DFT results

Mo2Zn3Ga in P63/mmc, (10-10) surface
functional: DFT (r2SCAN)
E_vac − E_F: 4.7 eV

BInIr3 in #221, (110) face
functional: DFT (r2SCAN)
E_vac − E_F: 4.8 eV

Au2SnTh in #225, (110) face
functional: DFT (r2SCAN)
E_vac − E_F: 4.2 eV

Sc2SeSi2 in #187, (11-24) face
functional: DFT (r2SCAN)
E_vac − E_F: 3.8 eV

BeMn2Ni in #129, (102) face
functional: DFT (r2SCAN)
E_vac − E_F: 4.1 eV

FeSb2 in #58, (001) face
functional: DFT (r2SCAN)
E_vac − E_F: 4.4 eV

Bi3IrO7 in #63, (011) face
functional: DFT (r2SCAN)
E_vac − E_F: 4.9 eV

CsCl-type AgLi in #221, (211) face
functional: DFT (r2SCAN)
E_vac − E_F: 3.2 eV

Fe7Co2 in P-3m1, (11-20) surface
functional: DFT (r2SCAN)
E_vac − E_F: 4.9 eV

Al2BaGa2 in #139, (110) face
functional: DFT (r2SCAN)
E_vac − E_F: 3.5 eV

orthorhombic GeNi, (101) face, spin-restricted
functional: DFT (r2SCAN)
E_vac − E_F: 4.9 eV

ReW in #129, (111) face
functional: DFT (r2SCAN)
E_vac − E_F: 4.4 eV

ω-Zr in #191, (11-21) face
functional: r²SCAN+D4
E_vac − E_F: 3.4 eV
observed: Zr (phase not stated): work function = 4.13 eV (Richardson plot, A = 330 A/cm2/K2, thermionic emission)

As2Sc3Te in #194, (10-12) face
functional: DFT (r2SCAN)
E_vac − E_F: 3.0 eV

CoNiSi4 in #123, (101) face, spin-restricted
functional: DFT (r2SCAN)
E_vac − E_F: 5.0 eV

Sc2Os3Si in P63/mmc, (10-12) surface
functional: DFT (r2SCAN)
E_vac − E_F: 3.7 eV

RuSi2Zr in #63, (132) face
functional: DFT (r2SCAN)
E_vac − E_F: 4.3 eV

CoGa8Zr2 in #123, (101) face, spin-restricted
functional: DFT (r2SCAN)
E_vac − E_F: 4.2 eV

MgWMoN4 in R3m, (11-20) surface
functional: DFT (r2SCAN)
E_vac − E_F: 3.7 eV

SSc in #194, (20-21) face
functional: DFT (r2SCAN)
E_vac − E_F: 3.6 eV

Dy3Ga2Sn3 in #189, (10-10) face
functional: DFT (r2SCAN)
E_vac − E_F: 3.8 eV

N2Ti3Zn in #194, (10-12) face
functional: DFT (r2SCAN)
E_vac − E_F: 3.4 eV

Mn2TaV in #225, (110) face, spin-restricted
functional: DFT (r2SCAN)
E_vac − E_F: 4.8 eV

Ca6N14Ta7 in #148, (2-1-13) face
functional: DFT (r2SCAN)
E_vac − E_F: 2.6 eV